Formula & Space group & Method & Plasma energy ħω_p [eV] & vF,rms [×10⁵ m/s] & Interconnect figure of merit ρλ [×10⁻¹⁶ Ω m²] & Minimum plasma frequency [eV] & Largest intraband plasma frequency [eV] & Resistivity × MFP along the best axis [×10⁻¹⁶ Ω m²] \\
\hline
La₆SbSe₅ & No. 12 & r2SCAN+rVV10 & 4.01 & 5.74 & 18.3 & 3.81 & 4.12 & 17.6 \\